First-principles data

SrRh₆Sn₃As (space group P6̄m2), neutral Sr self-interstitial (Srᵢ), 33-atom simulation cell by hybrid DFT (HSE06) → N(E) within ~0.4 eV of EF 0.281 states/eV per atom
Nb₂W₃Mo₄ (space group P3̄m1), (0001)-oriented surface, d_slab = 16.6 Å by hybrid DFT (HSE06) → theoretical band gap Eg 0.00 eV
YSi₃ (space group I4/mmm) by r2SCAN+SOC → N(E) within ~0.4 eV of EF 0.352 states/eV per atom
NbPt₂ (space group Immm), substitutional Ag on the Nb site (AgNb), substitution level 1/9 by optB88-vdW → N(E) within ~0.4 eV of EF 0.621 states/eV per atom
Na₂ZrSe₃ (space group C2/m), (010)-oriented surface, d_slab = 6.0 Å by hybrid DFT (HSE06) → theoretical band gap Eg 1.64 eV
BaTa₅O₈ (space group P4/m), neutral Ta vacancy (VTa) (4-fold site), 28-atom simulation cell by DFT (PBEsol) → N(E) within ~0.4 eV of EF 0.245 states/eV per atom
Rh₂CuAl₈ (space group C2/m), (010)-oriented surface, d_slab = 20.4 Å by OFR2 (remark: doubtful: it includes the strain energy of another functional's geometry) → surface energy σ 1.14 J m⁻²
Sr₆Rh₂Ag (space group P3̄1m) by r2SCAN+SOC → N(E) within ~0.2 eV of EF 0.557 states/eV per atom
Mg₂BiVO₆ (space group Cmcm) by hybrid DFT (HSE06) → theoretical largest eigenvalue gap in the neighborhood of the Fermi level 4.744 eV, theoretical E_gap (HOMO-LUMO) 4.744 eV
Zr₂Ti₃CrN₆ (space group P1̄), substitutional Pb on the Zr site (PbZr), substitution level 1/4 by hybrid DFT (HSE06) (remark: doubtful) → largest on-site spin moment 2.739 Bohr magnetons
Au₂AgZn (space group P4/mmm), (110)-oriented surface, d_slab = 10.4 Å by LDA (VWN) (remark: doubtful) → N(E) within ~0.2 eV of EF 0.233 states/eV per atom
Pt₃AgCu₈ (space group C2/m), (001)-oriented surface, d_slab = 12.8 Å by vdW-DF2 (remark: doubtful: it includes the strain energy of another functional's geometry) → surface energy σ 0.87 J m⁻²